Simulation summary

According to DFT (LDA), the In_Cd defect (site 5 of 6) in MgCd6Se3Te4 (R3m, #160) (substitution level 1/18) (remark: doubtful: it includes the strain energy of another functional's geometry) has a substitutional energy of 0.6 eV.
At the DFT (r2SCAN) level, the H_i[0] defect in ordered In0.125Al0.875P0.125As0.875 (Cm, #8) (32-atom supercell, referenced to the pure elements) shows a ΔE_f of 2.1 eV.